First-principles data

When Cr$_{i}$ in diamond-cubic Ge (Fd-3m) (q = +1, spin state 2S = 5) is calculated with PBEsol (remark: the host's gap nearly or wholly closes in this functional; rough, as an atom is too loosely held to be harmonic; sensitive to a small gap between the defect's levels), the stretching force constant between Cr and Ge (the 4 nearest Ge) is 3.7 eV/Å² and the stretching force constant between Cr and Ge (the 5th to 10th nearest Ge) is 0.9 eV/Å².